First-principles data

- O2TeTh2 (I4/mmm, tetragonal): r2SCAN density ρ 9.96 g/cm^3, atomization energy per atom 6.86 eV atom⁻¹, N(EF) 0.60 per eV per atom
- TmZnIn (P63mc): r2SCAN density ρ 8.90 g/cm^3, ΔE vs. competing phases -64 meV/atom, N(EF) 0.14 per eV per atom
- lanthanum platinum silicide (LaPtSi3) (P4/nmm, tetragonal): r2SCAN density ρ 7.60 g/cm^3, atomization energy per atom 5.54 eV atom⁻¹, N(EF) 0.225 per eV per atom
- Na-Au-Pb compound NaAu4Pb (F-43m, cubic): r2SCAN density ρ 13.53 g/cm^3, atomization energy per atom 3.12 eV atom⁻¹, N(EF) 0.603 per eV per atom
- KVTeO5 (P21/c): r2SCAN density ρ 3.39 g/cm^3, ΔE vs. competing phases 14 meV/atom, atomization energy per atom 4.74 eV atom⁻¹
- Mo3N8Nb2Si2 (P-6m2, hexagonal), non-spin-polarized: r2SCAN density ρ 6.54 g/cm^3, atomization energy per atom 6.08 eV atom⁻¹, N(EF) 0.153 per eV per atom
- thorium sulfide (Th3S2) (I4/mmm, tetragonal): PBE density ρ 9.56 g/cm^3, ΔE vs. competing phases 103 meV/atom, atomization energy per atom 6.38 eV atom⁻¹, N(EF) 0.87 per eV per atom
- LuAP perovskite: r2SCAN density ρ 8.37 g/cm^3, ΔE vs. competing phases 8 meV/atom, atomization energy per atom 6.90 eV atom⁻¹ [observed: density = 8.34 g/cm³ (perovskite, single crystal)]